Simulation summary

HfGeO₄ in I4₁/amd, no. 141 / DD-PBE0 / calculated energy band gap 7.02 eV
Cu₃In₄ in R-3m, no. 166 / OFR2 / calculated energy band gap 0.00 eV
W₂Co₆Al₃Cu in I4mm, no. 107 / DFT-HSE06 / calculated energy band gap 0.00 eV
ordered Li₀.₅K₁.₅S in P-4m2, no. 115 / DD-RSH-CAM / calculated energy band gap 4.47 eV